1. Ti6CN5 in P-1, neutral C interstitial, 24-atom cell: DFT (r2SCAN) maximum atomic displacement in the host lattice 0.603 Å
2. Hf3ZrO8 in Amm2, neutral O vacancy (site 5 of 6), 24-atom cell: DFT-PBEsol maximum atomic displacement in the host lattice 0.076 Å
3. MgZn5O6 in P3m1, No. 156, Zn_i (q = 0) center, supercell of 36 atoms: DFT-PBE maximum atomic displacement in the host lattice 0.719 Å
4. InGa3Se4 in P3m1, neutral In interstitial, under -1% of biaxial strain in the (0001) plane, 32-atom cell: PBE+D3(BJ) maximum atomic displacement in the host lattice 0.444 Å
5. TiSi2TaC4 in P3m1, neutral O interstitial, 32-atom cell: DFT-PBE maximum atomic displacement in the host lattice 0.097 Å
6. GeSb2S2Te2 in R3m, No. 160, Sb_i (q = 0) center, supercell of 28 atoms: rev-vdW-DF2 maximum atomic displacement in the host lattice 1.734 Å
7. Al4N3P in Amm2, neutral N interstitial, 32-atom cell: DFT-PBEsol maximum atomic displacement in the host lattice 0.608 Å
8. NiO in R-3m, neutral F interstitial, 28-atom cell: DFT-PBEsol maximum atomic displacement in the host lattice 1.062 Å
9. Ba2TiO4 in I4/mmm, No. 139, H_i (q = 0) center, supercell of 35 atoms: DFT-PBE maximum atomic displacement in the host lattice 0.050 Å
10. TiSiC2 in R3m, No. 160, Ti_i (q = 0) center, supercell of 28 atoms: DFT-PBE maximum atomic displacement in the host lattice 0.878 Å
11. AlVC2 in P63mc, No. 186, C_i (q = 0) center, supercell of 32 atoms: DFT-PBEsol maximum atomic displacement in the host lattice 0.861 Å
12. HfZrGe2O8 in I-4, neutral Li interstitial, 24-atom cell: DFT-PBE maximum atomic displacement in the host lattice 0.196 Å
13. CsIO3 in R3m, No. 160, O_i (q = 0) center, supercell of 35 atoms: DFT (r2SCAN) maximum atomic displacement in the host lattice 0.442 Å
14. Zr3CN in R-3, neutral C interstitial, 30-atom cell: DFT (r2SCAN) maximum atomic displacement in the host lattice 0.141 Å
15. Ce2LaO3 in P-3m1, No. 164, La_i (q = 0) center, supercell of 24 atoms: DFT-PBEsol maximum atomic displacement in the host lattice 1.983 Å
16. WMoSe4 in P-6m2, No. 187, Cu_i (q = 0) center, supercell of 24 atoms: PBE+D3(BJ) maximum atomic displacement in the host lattice 0.219 Å
17. Zn2SiO4 in I-42d, neutral Li interstitial, 28-atom cell: DFT-PBEsol maximum atomic displacement in the host lattice 0.253 Å
18. rutile MgF2, H_i (q = 0) center, supercell of 24 atoms: DFT-PBEsol maximum atomic displacement in the host lattice 0.180 Å
19. Si5C in Imm2, No. 44, C_i (q = 0) center, supercell of 30 atoms: DFT-PBEsol maximum atomic displacement in the host lattice 0.680 Å
20. monoclinic InGaO3 in C2/m, neutral Li interstitial, 30-atom cell: DFT-PBE maximum atomic displacement in the host lattice 0.294 Å
21. K2TiF6 in P-3m1, No. 164, F_i (q = 0) center, supercell of 27 atoms: DFT-PBEsol maximum atomic displacement in the host lattice 0.671 Å
22. ScInSi2O7 in C2, No. 5, In_i (q = 0) center, supercell of 33 atoms: DFT (r2SCAN) maximum atomic displacement in the host lattice 0.745 Å
23. FeCoB2 in Pmn21, No. 31, V_B (q = 0) center (site 2 of 2), supercell of 32 atoms: DFT-PBE maximum atomic displacement in the host lattice 0.111 Å
24. Pb3ZrTi2O9 in P4mm, neutral Ti vacancy (site 2 of 2), 30-atom cell: DFT-PBE maximum atomic displacement in the host lattice 1.329 Å